## PdZrWSe6, arsenic-for-selenium substitution (site 4 of 6) in a sheet, 1 in every 18 substituted
DFT-HSE06 results
substitution energy: 0.58 eV

## rhombohedral BaBiO3 in R-3, rhenium-for-bismuth substitution (site 1 of 2), 1 in every 6 substituted
DFT-HSE06 results
remark: doubtful
substitution energy: -3.96 eV

## cubic Ti3AuH3 in Pm-3n, bismuth-for-titanium substitution, 1 in every 12 substituted
WC results
remark: doubtful: it includes the strain energy of another functional's geometry
substitution energy: 2.71 eV

## SbAsTe3 in C2/m, Pb substituting for Sb, 1 in 6
DFT (LDA) results
remark: doubtful: it includes the strain energy of another functional's geometry
substitution energy: -0.17 eV

## orthorhombic Pd2Al in Pnma, gold-for-palladium substitution (site 2 of 2), 1 in every 16 substituted
PET-OMAD-S (machine-learned potential) results
substitution energy: 0.55 eV

## cubic BaMoO3, silver-for-molybdenum substitution, 1 in every 8 substituted
r²SCAN+rVV10 results
remark: doubtful
substitution energy: 4.08 eV

## triclinic RhSi3As2 in P1, iridium-for-rhodium substitution (site 1 of 2), 1 in every 6 substituted
PET-OMat-S (machine-learned potential) results
substitution energy: 0.00 eV

## PuSe in Fm-3m, Hf substituting for Pu, 1 in 16
DFT-PBEsol results
remark: doubtful
substitution energy: 1.50 eV

## Li2AuSn2 in Fddd, Ag substituting for Au, 1 in 6
r²SCAN+SOC results
remark: doubtful: it includes the strain energy of another functional's geometry
substitution energy: 0.79 eV

## Y3PdAg2 in P-3m1, Pt substituting for Pd, 1 in 6
DFT-HSE06 results
substitution energy: -0.81 eV

## MoPt2Si3 in Pmc21, Ir substituting for Pt (10-fold site), 1 in 8
DFT-PBEsol results
substitution energy: 0.05 eV

## trigonal Zr2Sn3S5Se5 in P3m1, bromine-for-sulfur substitution (site 3 of 5), 1 in every 15 substituted
TM results
remark: doubtful: it includes the strain energy of another functional's geometry
substitution energy: 0.00 eV

## AlTaC2 in P3m1, Ga substituting for Al, 1 in 9
DFT-HSE06 results
remark: doubtful: it includes the strain energy of another functional's geometry
substitution energy: 1.50 eV

## rocksalt TaC, indium-for-tantalum substitution, 1 in every 27 substituted
DFT-PBEsol results
substitution energy: 5.09 eV

## rhombohedral Nb2Fe3Co in R-3m, ruthenium-for-iron substitution, 1 in every 12 substituted
TM results
remark: doubtful: it includes the strain energy of another functional's geometry
substitution energy: 0.08 eV

## D022 VAl3 in I4/mmm, palladium-for-aluminum substitution (site 1 of 2), 1 in every 27 substituted
vdW-DF3-opt2 results
substitution energy: 0.20 eV

## Au3Ag2In3 in C2/m, Mg substituting for In (next to 4 Ag and 6 Au), 1 in 9
DFT-r2SCAN results
substitution energy: -0.73 eV

## L10 CoPt in P4/mmm, Au substituting for Co, 1 in 16
DFT-r2SCAN results
remark: doubtful: the cells may be in different spin or electronic states, so their differences needn't come from the stated change
substitution energy: 0.69 eV

## rhombohedral B6C in R-3m, germanium-for-carbon substitution, 1 in every 8 substituted
r²SCAN+D3(BJ)-ATM results
substitution energy: 1.35 eV

## cubic ordered Mg2Si0.25Ge0.75 in Pm-3m, bismuth-for-germanium substitution, 1 in every 6 substituted
PET-OMat-S+D3(BJ) (machine-learned potential) results
substitution energy: 0.82 eV

## monoclinic YScInN3 in C2, titanium-for-indium substitution (site 1 of 2), 1 in every 6 substituted
DFT (LDA) results
remark: doubtful: it includes the strain energy of another functional's geometry
substitution energy: -3.55 eV

## rhombohedral LaAlO3 in R-3c, calcium-for-lanthanum substitution, 1 in every 8 substituted
DFT-r2SCAN results
substitution energy: 3.83 eV

## rhombohedral Ga4Al3P7 in R3, oxygen-for-phosphorus substitution (site 3 of 3), 1 in every 21 substituted
r²SCAN+rVV10 results
substitution energy: -0.25 eV

## orthorhombic CaZrO3, cadmium-for-zirconium substitution, 1 in every 8 substituted
DFT-HSE06 results
substitution energy: 11.99 eV